{"compound": "CdAl₄Se₇", "space_group": "C2/c, monoclinic", "method": "SevenNet-0+D3(BJ) (machine-learned potential)", "remark": "without LO-TO splitting", "highest phonon wavenumber at q = 0 (without LO–TO splitting) [cm⁻¹]": 397}
{"compound": "Hg₆S₄SeTe", "space_group": "P3m1, trigonal", "method": "Stillinger-Weber (force field)", "remark": "without LO-TO splitting", "highest phonon wavenumber at q = 0 (without LO–TO splitting) [cm⁻¹]": 341}
{"compound": "Fe₅PdNi₆", "space_group": "Cmmm, orthorhombic", "method": "MACE-MPA-0 (machine-learned potential)", "remark": "without LO-TO splitting", "highest phonon wavenumber at q = 0 (without LO–TO splitting) [cm⁻¹]": 250}
{"compound": "Pd4Cu5", "space_group": "Immm", "method": "MACE-MPA-0 (machine-learned potential)", "remark": "without LO-TO splitting", "highest phonon wavenumber at q = 0 (without LO–TO splitting) [cm⁻¹]": 221}
{"compound": "W2MoSi2", "space_group": "P4/mbm", "method": "HSE06", "remark": "without LO-TO splitting", "highest phonon wavenumber at q = 0 (without LO–TO splitting) [cm⁻¹]": 508}
{"compound": "Ag₂MnI₆", "space_group": "Fm-3m, cubic", "method": "PBEsol", "remark": "without LO-TO splitting", "highest phonon wavenumber at q = 0 (without LO–TO splitting) [cm⁻¹]": 225}
{"compound": "KB₂BiO₆", "space_group": "R-3, rhombohedral", "method": "PBEsol", "remark": "without LO-TO splitting", "highest phonon wavenumber at q = 0 (without LO–TO splitting) [cm⁻¹]": 1201}
{"compound": "SrCaFeGeO₆", "space_group": "F-43m, cubic", "method": "CHGNet 0.3.0 (machine-learned potential)", "remark": "without LO-TO splitting", "highest phonon wavenumber at q = 0 (without LO–TO splitting) [cm⁻¹]": 741}
{"compound": "Zr₄IrRh₃As₄", "space_group": "P-43m, cubic", "method": "PBEsol", "remark": "without LO-TO splitting", "highest phonon wavenumber at q = 0 (without LO–TO splitting) [cm⁻¹]": 249}
{"compound": "ThBi", "space_group": "R-3m, rhombohedral", "system": "+1% strain applied along the [0001] axis", "method": "PBEsol", "remark": "without LO-TO splitting", "highest phonon wavenumber at q = 0 (without LO–TO splitting) [cm⁻¹]": 131}
{"compound": "Ga₅N₃O₃", "space_group": "Pmm2, orthorhombic", "method": "SevenNet-l3i5 (machine-learned potential)", "remark": "without LO-TO splitting", "highest phonon wavenumber at q = 0 (without LO–TO splitting) [cm⁻¹]": 810}
{"compound": "Y₃Sb₂Se", "space_group": "Immm, orthorhombic", "method": "PBEsol", "remark": "without LO-TO splitting", "highest phonon wavenumber at q = 0 (without LO–TO splitting) [cm⁻¹]": 198}
{"compound": "TaW7", "space_group": "Immm", "method": "PBEsol", "remark": "without LO-TO splitting", "highest phonon wavenumber at q = 0 (without LO–TO splitting) [cm⁻¹]": 222}
{"compound": "Pb₂CdBi₂", "space_group": "I4/mmm, tetragonal", "method": "HSE06", "remark": "doubtful: it relaxed to a cell whose proportions differ from the given one's by over 8%; without LO-TO splitting", "highest phonon wavenumber at q = 0 (without LO–TO splitting) [cm⁻¹]": 98}
{"compound": "Sc₄GaC₂Pb", "space_group": "P-6m2, hexagonal", "method": "PBEsol", "remark": "without LO-TO splitting", "highest phonon wavenumber at q = 0 (without LO–TO splitting) [cm⁻¹]": 564}
{"compound": "MgCd3Zn2Te6", "space_group": "P3m1", "method": "PBEsol", "remark": "without LO-TO splitting", "highest phonon wavenumber at q = 0 (without LO–TO splitting) [cm⁻¹]": 274}